Simulation summary

harmonic transition-state theory on optB88-vdW//rev-vdW-DF2 run on reaction Hf(NH2)CpCl3* → HfCpCl3* + NH2* on Hf/N-terminated HfN(100) (remark: the same calculation in rev-vdW-DF2 missed its lab check on barriers) finished: log10 k_f(200 °C) in s⁻¹ = 1.7, log10 k_f(300 °C) in s⁻¹ = 3.5, log10 k_f(400 °C) in s⁻¹ = 4.8, log₁₀(k_−1/s⁻¹), reverse step, per site with θ = 1 for each reacting adsorbate, T = 300 °C = 4.9
harmonic transition-state theory on r2SCAN+rVV10//rev-vdW-DF2 run on the reaction RhCl(CO)2* + BH2* → Rh(CO)2* + BH2Cl* on Rh(100) (remark: the same calculation in rev-vdW-DF2 missed its lab check on barriers; only an estimate, as no saddle converged; further bonds break past the saddle) finished: log10 of the site-normalized forward rate constant in s⁻¹ at unit coverages, 200 °C = -1.8, log10 of the site-normalized forward rate constant in s⁻¹ at unit coverages, 300 °C = 0.8, log10 of the site-normalized forward rate constant in s⁻¹ at unit coverages, 400 °C = 2.6, log₁₀(k_−1/s⁻¹), reverse step, per site with θ = 1 for each reacting adsorbate, T = 300 °C = 10.3
harmonic transition-state theory on rev-vdW-DF2 run on reaction Ru(cymene)(chd)* → Ru(cyclo[CH2CHCHCHCHCH])(cymene)* + H* on Ru(10-15), chd: 1,3-cyclohexadiene, cymene: p-cymene (remark: this method missed its lab check on barriers; an adsorbate's ring lies on the surface, and has nearly left its metal) finished: log10 k_f(200 °C) in s⁻¹ = 13.0, log10 k_f(300 °C) in s⁻¹ = 13.0, log10 k_f(400 °C) in s⁻¹ = 13.0, log₁₀(k_−1/s⁻¹), reverse step, per site with θ = 1 for each reacting adsorbate, T = 300 °C = 7.1
harmonic transition-state theory on r2SCAN+rVV10//rev-vdW-DF2 run on MoO2I2* dissociation to MoO2I* + I* on O/Mo(321) with 10.8 O atoms/nm², cell cross-section 1.11 nm^2 (remark: the same calculation in rev-vdW-DF2 missed its lab check on clean surfaces' barriers; the layer rearranges into a higher form than its reference, and a lower one may exist; it may split as it lands; may be too fast, as any rise to the separated fragments isn't counted) finished: log10 k_f(200 °C) in s⁻¹ = 7.5, log10 k_f(300 °C) in s⁻¹ = 8.4, log10 k_f(400 °C) in s⁻¹ = 9.0